Computed values

| Crystal | Space group | Method | Result |
|---|---|---|---|
| Sr2ScPd7P3 | I-4m2 | r2SCAN | electrons per atom (filled shells, Sc 3d) 1.6; band centre from the Fermi level (filled shells, Sc 3d) -2.83 eV; electrons per atom (filled shells, Pd 4d) 9.3; band centre from the Fermi level (filled shells, Pd 4d) -3.30 eV; electrons per atom (filled shells, P 3p) 4.0; band centre from the Fermi level (filled shells, P 3p) -3.67 eV |
| CrUP | #11 | r2SCAN | electrons per atom (filled shells, P 3p) 3.4; band centre from the Fermi level (filled shells, P 3p) -4.41 eV |
| HgNa2I4 | #227 | r²SCAN+rVV10 | electrons per atom (filled shells, Hg 5d) 10; band centre from the valence band top (filled shells, Hg 5d) -5.94 eV; electrons per atom (filled shells, I 5p) 5.6; band centre from the valence band top (filled shells, I 5p) -1.12 eV |
| HfPu3Rb4Se8 | #166 | r²SCAN+rVV10 | electrons per atom (filled shells, Rb 4p) 6.0; band centre from the Fermi level (filled shells, Rb 4p) -12.56 eV; electrons per atom (filled shells, Pu 6d) 1.9; electrons per atom (filled shells, Pu 5f) 5.5; band centre from the Fermi level (filled shells, Pu 5f) -1.00 eV; electrons per atom (filled shells, Hf 5d) 2.5 |
| Sc4SbPTe2 | #10 | r2SCAN | electrons per atom (filled shells, Sc 3d) 1.9; band centre from the Fermi level (filled shells, Sc 3d) -2.77 eV; electrons per atom (filled shells, Sb 5s) 1.6; band centre from the Fermi level (filled shells, Sb 5s) -9.99 eV; electrons per atom (filled shells, Sb 5p) 4.0; band centre from the Fermi level (filled shells, Sb 5p) -3.05 eV |
| TiTaNi14 | P4/mmm | r2SCAN | electrons per atom (filled shells, Ti 3d) 2.9; band centre from the Fermi level (filled shells, Ti 3d) -2.83 eV; electrons per atom (filled shells, Ta 5d) 4.2; band centre from the Fermi level (filled shells, Ta 5d) -3.62 eV; electrons per atom (filled shells, Ni 3d) 8.8; band centre from the Fermi level (filled shells, Ni 3d) -2.25 eV |
| ZrPu3Tl4S8 | #166 | r²SCAN+rVV10 | electrons per atom (filled shells, Zr 4d) 2.6; electrons per atom (filled shells, S 3p) 4.5; band centre from the Fermi level (filled shells, S 3p) -3.95 eV |
| Al2Mg3Si3O12 garnet | - | r2SCAN | electrons per atom (filled shells, Al 3p) 0.7; band centre from the valence band top (filled shells, Al 3p) -4.44 eV; electrons per atom (filled shells, Si 3p) 0.9; band centre from the valence band top (filled shells, Si 3p) -4.27 eV; electrons per atom (filled shells, O 2p) 5.2; band centre from the valence band top (filled shells, O 2p) -2.58 eV |
| Fe3Pd3Pt2 | Cmmm | r2SCAN | electrons per atom (filled shells, Fe 3d) 6.5; band centre from the Fermi level (filled shells, Fe 3d) -3.62 eV; electrons per atom (filled shells, Pd 4d) 9.3; band centre from the Fermi level (filled shells, Pd 4d) -3.34 eV; electrons per atom (filled shells, Pt 5d) 9.1; band centre from the Fermi level (filled shells, Pt 5d) -3.55 eV |
| IrMg2Ca | #62 | r2SCAN | electrons per atom (filled shells, Ir 5d) 8.9; band centre from the Fermi level (filled shells, Ir 5d) -2.13 eV |
| Mg5Ca4Ba | #123 | r2SCAN | electrons per atom (filled shells, Ba 5p) 6.0; band centre from the Fermi level (filled shells, Ba 5p) -14.15 eV |
| Sc4Pd9Al24 | P-1 | r2SCAN | electrons per atom (filled shells, Sc 3d) 2.0; band centre from the Fermi level (filled shells, Sc 3d) -1.80 eV; electrons per atom (filled shells, Pd 4d) 9.3; band centre from the Fermi level (filled shells, Pd 4d) -4.52 eV; electrons per atom (filled shells, Al 3p) 2.2; band centre from the Fermi level (filled shells, Al 3p) -3.61 eV |
| YCoGe2 | Cmcm | r2SCAN | electrons per atom (filled shells, Ge 4p) 2.9; band centre from the Fermi level (filled shells, Ge 4p) -3.50 eV |
| SnU2N2 | #139 | r2SCAN | electrons per atom (filled shells, U 6d) 2.0; band centre from the Fermi level (filled shells, U 6d) -4.00 eV; electrons per atom (filled shells, U 5f) 2.8; band centre from the Fermi level (filled shells, U 5f) -1.38 eV; electrons per atom (filled shells, Sn 5s) 1.4; band centre from the Fermi level (filled shells, Sn 5s) -7.06 eV |
| Sn3ULi2Se6 | #12 | r²SCAN+rVV10 | electrons per atom (filled shells, Se 4p) 4.6; band centre from the valence band top (filled shells, Se 4p) -3.17 eV |
| Ga4Na3RbSe6 | #12 | r²SCAN+rVV10 | electrons per atom (filled shells, Rb 4p) 6.0; band centre from the valence band top (filled shells, Rb 4p) -10.79 eV; electrons per atom (filled shells, Ga 4s) 1.1; band centre from the valence band top (filled shells, Ga 4s) -6.51 eV; electrons per atom (filled shells, Ga 4p) 1.8; electrons per atom (filled shells, Se 4p) 4.8 |
| Ag4NaF5 | #87 | r2SCAN | electrons per atom (filled shells, Ag 4d) 9.9; band centre from the valence band top (filled shells, Ag 4d) -1.45 eV; electrons per atom (filled shells, F 2p) 5.7; band centre from the valence band top (filled shells, F 2p) -3.39 eV |
| Y3WO6(BO3) | P63 | r2SCAN | electrons per atom (filled shells, Y 4d) 1.1; band centre from the valence band top (filled shells, Y 4d) -2.61 eV; electrons per atom (filled shells, W 5d) 3.0; band centre from the valence band top (filled shells, W 5d) -4.07 eV; electrons per atom (filled shells, B 2p) 1.0; band centre from the valence band top (filled shells, B 2p) -4.28 eV |
| Cu2Hg2SF6 | Fd-3m | r2SCAN | electrons per atom (filled shells, Cu 3d) 9.1; band centre from the Fermi level (filled shells, Cu 3d) -2.43 eV; electrons per atom (filled shells, Hg 5d) 9.9; band centre from the Fermi level (filled shells, Hg 5d) -7.54 eV; electrons per atom (filled shells, S 3p) 4.8; band centre from the Fermi level (filled shells, S 3p) -5.79 eV |
| Bi4RbS6 | #63 | r²SCAN+rVV10 | electrons per atom (filled shells, Rb 4p) 6.0; band centre from the Fermi level (filled shells, Rb 4p) -11.47 eV; electrons per atom (filled shells, Bi 6s) 1.9; band centre from the Fermi level (filled shells, Bi 6s) -11.41 eV; electrons per atom (filled shells, Bi 6p) 2.3; electrons per atom (filled shells, S 3p) 4.7 |
| InTlBa2 | #38 | r2SCAN | electrons per atom (filled shells, Ba 5p) 5.9; band centre from the Fermi level (filled shells, Ba 5p) -14.39 eV; electrons per atom (filled shells, Tl 6s) 1.6; band centre from the Fermi level (filled shells, Tl 6s) -6.40 eV; electrons per atom (filled shells, Tl 6p) 2.6; band centre from the Fermi level (filled shells, Tl 6p) -1.34 eV |
| BiSc2O | #129 | r2SCAN | electrons per atom (filled shells, O 2p) 5.0; band centre from the Fermi level (filled shells, O 2p) -6.72 eV |
| Np3K2CsS8 | #7 | r²SCAN+rVV10 | electrons per atom (filled shells, Cs 5p) 6.0; band centre from the valence band top (filled shells, Cs 5p) -7.99 eV; electrons per atom (filled shells, K 3p) 6.0; band centre from the valence band top (filled shells, K 3p) -13.48 eV; electrons per atom (filled shells, Np 6d) 2.3; electrons per atom (filled shells, Np 5f) 3.9 |
| GaZn2Zr | #123 | r2SCAN | electrons per atom (filled shells, Ga 4p) 2.8; band centre from the Fermi level (filled shells, Ga 4p) -2.99 eV |